First-principles data

## SrAu2In [R-3m], Cd-for-In substitution, 1 out of 8
HSE06 results
substitution energy: 0.18 eV

## Sc3Au2Zn4 [C2/m]
MACE-MPA-0 (machine-learned potential) results
formation energy: -0.52 eV per atom

## CuF3, neutral Cu vacancy in a sheet, 32-atom cell
r2SCAN+D3(BJ)-ATM results
net spin moment of the cell: 11 μB
largest spin moment on one atom: 1.203 μB

## Ti2VAu [P42/mmc], W-for-Ti substitution, 1 out of 16
HSE06 results
remark: doubtful: it includes the strain energy of another functional's geometry
substitution energy: 0.89 eV

## SrRu2IrGa4 [R-3m], neutral missing Ir atom, supercell size: 32 atoms
r2SCAN+SOC results
density of states within about 0.4 eV of the Fermi level: 0.503 states/eV per atom

## Ga2Se2Te [I41md], Na substituting for Ga, 1 in 12
r2SCAN results
lattice constant a: 7.434 Å
lattice constant c: 10.98 Å
mean distance from the doped site to its 4 nearest neighbours: 2.904 Å
change in volume per atom: 4.128 %

## Ba8RhAu4 [R-3m], Pt-for-Au substitution (site 1 of 2), 1 out of 8
r2SCAN results
lattice constant a: 9.287 Å
lattice constant c: 22.39 Å
mean distance from the doped site to its 6 nearest neighbours: 3.262 Å
change in volume per atom: -1.892 %

## Sc4Ir2Si [R-3m], (0001) surface, 14.6 Å film
HSE06 results
theoretical band gap: 0.00 eV

## Sc2CF2 [R-3m]
SevenNet-l3i5+D3(BJ) (machine-learned potential) results
lowest optical phonon at the zone centre (negative if imaginary): 154.0 cm⁻¹

## SrLaAuSTe2 [Cmcm], neutral La-on-Au antisite defect, 36-atom simulation cell, with respect to the elemental phases
PET-OMat-S+D3(BJ) (machine-learned potential) results
formation energy: -0.42 eV

## La2SbSe(11-20) surface [R-3m], 4.4-Å-thick slab
HSEsol results
theoretical band gap: 0.00 eV

## Ag8In2Sn(110) surface [C2/m], 8.1-Å-thick slab
PET-MAD-S 1.6 (machine-learned potential) results
surface energy: 0.88 J/m²

## Sc3RuCo2Sn3 [P-62m]
PBEsol results
formation energy: -0.54 eV per atom

## Sc2AuAg3 [P4mm], Zr substituting for Sc (next to 9 Ag and 1 Au), 1 in 8
HSE06 results
density of states within about 0.4 eV of the Fermi level: 0.300 states/eV per atom

## Mg3RhPt2 [P-3m1]
LDA results
theoretical band gap: 0.00 eV

## Cd3Zn5S2Te6 [Cm], Ga substituting for Cd (next to 1 S and 3 Te), 1 in 6
HSE06 results
theoretical widest gap near the Fermi level: 1.221 eV
theoretical gap between filled and empty levels: 0.000 eV

## Ca3YAl8 [P3m1], Sn-for-Al substitution (site 3 of 4), 1 out of 24
PBEsol results
substitution energy: -0.21 eV

## Sc2Pt2Ga [Immm], Si-for-Ga substitution, 1 out of 6
PBEsol results
substitution energy: -0.11 eV

## TiSiGe(001) surface [P2/c], 6.3-Å-thick slab
r2SCAN results
density of states within about 0.2 eV of the Fermi level: 0.449 states/eV per atom

## SrCaSiGeN2 [Pm]
LDA results
remark: doubtful: it includes the strain energy of another functional's geometry
formation energy: -0.93 eV per atom

## Yb5Sn3 [I4/mcm], neutral C interstitial, supercell size: 32 atoms
HSEsol results
density of states within about 0.4 eV of the Fermi level: 0.625 states/eV per atom

## Ti2Ni [Fd-3m], Bi-for-Ti substitution (14-fold site), 1 out of 16
optB86b-vdW results
density of states within about 0.4 eV of the Fermi level: 1.372 states/eV per atom

## NbPd3Zn2 [P4/mmm], Ti substituting for Nb, 1 in 4
r2SCAN results
substitution energy: -0.38 eV

## VWSn(101) surface [I4/mmm], 12.5-Å-thick slab
r2SCAN results
mean distance to the nearest neighbour: 2.646 Å
distance between the film's outermost nuclei: 11.52 Å
shortest distance between two atoms: 2.513 Å